{"formula": "GaAlN2", "sg": "P3m1", "xc": "DD-RSH-CAM with spin-orbit coupling", "calculated excess of the least direct gap over the band gap by DD-RSH-CAM [eV]": 0.00}
{"formula": "scheelite-type CaMoO4", "sg": "I41/a", "xc": "DD-RSH-CAM with spin-orbit coupling", "calculated excess of the least direct gap over the band gap by DD-RSH-CAM [eV]": 0.00}
{"formula": "AsTeS2", "sg": "P1", "xc": "DD-RSH-CAM with spin-orbit coupling", "calculated excess of the least direct gap over the band gap by DD-RSH-CAM [eV]": 0.36}
{"formula": "LiCu2TaSe4", "sg": "P-42m", "xc": "DD-RSH-CAM with spin-orbit coupling", "calculated excess of the least direct gap over the band gap by DD-RSH-CAM [eV]": 0.49}
{"formula": "orthorhombic ZnGeN2", "sg": "Pna2_1", "xc": "DD-RSH-CAM with spin-orbit coupling", "calculated excess of the least direct gap over the band gap by DD-RSH-CAM [eV]": 0.00}
{"formula": "gasparite-(La) (LaAsO4)", "xc": "DD-RSH-CAM with spin-orbit coupling", "calculated excess of the least direct gap over the band gap by DD-RSH-CAM [eV]": 0.11}
{"formula": "SnO", "sg": "Cmce", "xc": "DD-RSH-CAM with spin-orbit coupling", "calculated excess of the least direct gap over the band gap by DD-RSH-CAM [eV]": 0.31}
{"formula": "thortveitite (Sc2Si2O7)", "xc": "DD-RSH-CAM", "calculated excess of the least direct gap over the band gap by DD-RSH-CAM [eV]": 0.09}
{"formula": "monoclinic LaTaO4", "sg": "P2_1/c", "xc": "DD-RSH-CAM with spin-orbit coupling", "calculated excess of the least direct gap over the band gap by DD-RSH-CAM [eV]": 0.09}
{"formula": "Mg2CdTe3", "sg": "Cmc2_1", "xc": "DD-RSH-CAM with spin-orbit coupling", "calculated excess of the least direct gap over the band gap by DD-RSH-CAM [eV]": 0.00}
{"formula": "monoclinic AlNbO4", "sg": "C2/m", "xc": "DD-RSH-CAM with spin-orbit coupling", "calculated excess of the least direct gap over the band gap by DD-RSH-CAM [eV]": 0.26}
{"formula": "Zn3WN4", "sg": "Pmn2_1", "xc": "DD-RSH-CAM with spin-orbit coupling", "calculated excess of the least direct gap over the band gap by DD-RSH-CAM [eV]": 0.23}
{"formula": "Ba2Sr(AsO4)2", "sg": "R-3m", "xc": "DD-RSH-CAM with spin-orbit coupling", "calculated excess of the least direct gap over the band gap by DD-RSH-CAM [eV]": 0.22}
{"formula": "Tl2Ge2Se5", "sg": "C2/c", "xc": "DD-RSH-CAM with spin-orbit coupling", "calculated excess of the least direct gap over the band gap by DD-RSH-CAM [eV]": 0.14}
{"formula": "GeSi2Se6", "sg": "C2/c", "xc": "DD-RSH-CAM with spin-orbit coupling", "calculated excess of the least direct gap over the band gap by DD-RSH-CAM [eV]": 0.00}
{"formula": "ordered Hf0.75Zr0.25O2", "sg": "P-1", "xc": "DD-RSH-CAM with spin-orbit coupling", "calculated excess of the least direct gap over the band gap by DD-RSH-CAM [eV]": 0.07}
{"formula": "BiInO3", "sg": "Pna2_1", "xc": "DD-RSH-CAM with spin-orbit coupling", "calculated excess of the least direct gap over the band gap by DD-RSH-CAM [eV]": 0.09}
{"formula": "BaCu2O2", "sg": "I41/amd", "xc": "DD-RSH-CAM with spin-orbit coupling", "calculated excess of the least direct gap over the band gap by DD-RSH-CAM [eV]": 0.00}
{"formula": "InGeSe", "sg": "R-3m", "xc": "DD-RSH-CAM with spin-orbit coupling", "calculated excess of the least direct gap over the band gap by DD-RSH-CAM [eV]": 0.00}
{"formula": "AgCu2TaSe4", "sg": "P-42m", "xc": "DD-RSH-CAM with spin-orbit coupling", "calculated excess of the least direct gap over the band gap by DD-RSH-CAM [eV]": 0.64}
{"formula": "Ag2InGaSe4", "sg": "I-4", "xc": "DD-RSH-CAM with spin-orbit coupling", "calculated excess of the least direct gap over the band gap by DD-RSH-CAM [eV]": 0.00}
{"formula": "YAlGeO5", "sg": "Pbam", "xc": "DD-RSH-CAM with spin-orbit coupling", "calculated excess of the least direct gap over the band gap by DD-RSH-CAM [eV]": 0.03}
{"formula": "La4Mg3O9", "sg": "Cc", "xc": "DD-RSH-CAM with spin-orbit coupling", "calculated excess of the least direct gap over the band gap by DD-RSH-CAM [eV]": 0.00}
{"formula": "Ga2AlAsTe3", "sg": "P1", "xc": "DD-RSH-CAM with spin-orbit coupling", "calculated excess of the least direct gap over the band gap by DD-RSH-CAM [eV]": 0.14}